First-principles data

Cd2MgTe3 [Cc, no. 9] was studied in HSE, where its calculated E_g^dir equals 2.07 eV, its calculated band-gap energy (incl. SOC) equals 1.78 eV, its mass per unit volume equals 5.02 g cm⁻³ and its ΔE vs. competing phases equals 3 meV/atom. Within r²SCAN, AlPtHo [Pnma, no. 62] is found to have an average volume per atom of 19.2 Å^3/atom. Within AMSET (r2SCAN's bands fitted to HSE06's, with spin-orbit coupling), Zn2SeS [P-4m2, no. 115] is found to have a relative contribution of polar optical phonons to hole scattering in the pure crystal at 300 K of 96 %, an AMSET peak σS² along the most favorable axis divided by σS² along the least favorable axis at equal p-type doping and 300 K of 1.0, a p-type PF_max (AMSET, best axis, 300 K) of 17.1 μW/(cm K²), an AMSET electrical conductivity at 300 K for a hole concentration of 10¹⁹ cm⁻³ of 59 S/cm and a hole mobility at p = 10¹⁹ cm⁻³ and 300 K (AMSET) of 37 cm²/(V s). Cu2SBr [I-42d] was studied in HSE, where its mass per unit volume equals 4.78 g cm⁻³ and its ΔE vs. competing phases equals 78 meV/atom. zinc-blende ZnS [F-43m, no. 216] was studied in an optimally tuned hybrid (PBE-based), where its short-range HFX fraction α_SR (tuned) equals 31.0 % and its ⟨r²⟩ − ⟨r⟩² of the Wannier function used for tuning equals 3.06 Å². Within r2SCAN+rVV10, NbScSr2O6 [P2_1/c, no. 14] is found to have a largest longitudinal-mode acousto-optic figure of merit of 0.30 10⁻¹⁵ s³/kg, a max. Brillouin FOM (n⁷p²/ρv) of 33.0 10⁻⁹ m² s/kg, a pressure coefficient of the mean refractive index of 0.20 10⁻³ per GPa and a max. stress optical coefficient (SOC) of 4.46 per TPa. MgB2C2 [Pnnm, no. 58] was studied in r²SCAN, where its net magnetization equals 0.00 μ_B/atom. Within an optimally tuned hybrid (PBE-based), Al3GaN4 [Pmn2_1, no. 31] is found to have a short-range HFX fraction α_SR (tuned) of 28.2 % and a ⟨r²⟩ − ⟨r⟩² of the Wannier function used for tuning of 1.36 Å². Within Boltzmann equation in the hybrid HSE06, SrTe3O8 [C2/c] (temperature: 300) is found to have a HSE06-BTE ⟨κ_l⟩ at 300 K of 4.32 W/(m·K), a lattice contribution to the thermal conductivity at 300 K, minimized over direction (Boltzmann equation, HSE06 hybrid functional) of 2.91 W/(m·K), a lattice thermal conductivity anisotropy ratio κ_max/κ_min at 300 K (BTE, HSE06) of 2.25, a HSE06 mean relative line width of the phonon modes at 300 K from the Peierls-Boltzmann equation of 1.50 % and a relative weight of the Wigner coherence term in κ_lat at 300 K (BTE with the HSE06 hybrid functional) of 6.73 %. Within AMSET without the carriers' screening of phonons (r2SCAN's bands fitted to HSE06's, with spin-orbit coupling), MgLi2GeTe4 [I-4, no. 82] is found to have a hole mobility at 600 K (AMSET) of 16 cm²/(V s), a (S²σ)_max for hole doping (AMSET, T = 600 K) of 9.6 μW/(cm K²), a S (AMSET, p = 10¹⁹ cm⁻³, T = 600 K) of 394 μV K⁻¹, a peak p-type ZT at 600 K with an assumed lattice thermal conductivity of 0.41, a second-best-axis μ_p at 600 K computed with AMSET of 15 cm²/(V s) and a polar optical phonon scattering rate of holes in the pure crystal at 600 K of 124.3 per ps. Ag2HgSiTe3Se [Cm] was studied in r2SCAN+rVV10, where its calculated energy band gap equals 0.51 eV. Within r²SCAN, Sr2ScO3 [Immm] is found to have a G-modulus of 74 GPa and a Young modulus of 182 GPa. Within r2SCAN+rVV10, the (201) surface of Fe5Ir3 [Cmmm] is found to have a surface energy σ of 3.04 J/m². Experiment gives TaKO3 (Pm-3m) a highest zone-centre phonon of 838 cm⁻¹ (cubic perovskite, 295 K, infrared reflectance). cubic TaKO3 was studied in r2SCAN, harmonic, where its lowest zone-centre optical mode frequency calculated with r2SCAN (negative if imaginary) equals -20 cm^-1, its r2SCAN wavenumber of the highest optical mode at Γ excluding the non-analytical term equals 531 cm^-1, its r2SCAN frequency of the softest cell-doubling mode (imaginary shown as negative) equals 42 cm^-1, its frequency of the most unstable phonon mode from r2SCAN (negative, or 0 if all modes are stable) equals -20 cm^-1 and its r²SCAN maximum phonon frequency ω_max equals 929 cm^-1. Within r2SCAN+rVV10, the (10-10) surface of wurtzite GaN [P63mc] is found to have a surface energy σ of 2.09 J/m². Within G0W0 from r2SCAN (with r2SCAN's spin-orbit coupling added), BaTeO4 [Pbcn, no. 60] is found to have a calculated spin-orbit-corrected G0W0 minimum direct gap of 5.22 eV and a calculated ΔE_g (direct minus fundamental, SOC-corrected G0W0) of 0.00 eV.